DFT results

Li5Ga4 in P-3m1, trigonal by DFT-r2SCAN => crystallographic density Dx 3.91 g/cm3, signed distance to the hull of all other phases (positive above) -8 meV per atom, E_coh per atom 2.50 eV per atom, electronic density of states at the Fermi level N(EF) 0.14 per eV per atom [measured: density 3.8 g/cm³ (trigonal, X-ray diffraction)]